B4Pt3Rh (C222) was studied in PET-OMat-S (machine-learned potential), where its formation energy equals -0.1 eV/atom.

O6PbV2 (P-31m) was studied in HSE12s (remark: doubtful), where its mean electron effective mass equals 1.78 m_e.

Within r2SCAN, NbNiTa (Cmmm) is found to have a calculated band gap of 0.0 eV.

Within r2SCAN, AlAs5B2Ga2 (R3m) is found to have a volume of 19 Å³/atom.

Within PBEsol, delafossite AgInO2 (R-3m) (-1.2% uniaxial strain along [1-100]) is found to have a lowest optical phonon at the zone centre (negative if imaginary) of 83.15 cm⁻¹.

ordered In0.5Ga0.5P (P3m1) (-2.25% strain applied along the [1-100] axis) was studied in GFN1-xTB (tight binding), where its energy relative to the unstrained cell equals 3.489 meV/atom and its uniaxial stress, positive in tension equals -2.061 GPa.

C2GaHf4P (P-6m2) was studied in TM, where its density of states within about 0.2 eV of the Fermi level equals 0.365 states/eV per atom.

Within r2SCAN, Mg2Na2O7Si2 (P-31m) is found to have a formation energy of -2.8 eV/atom.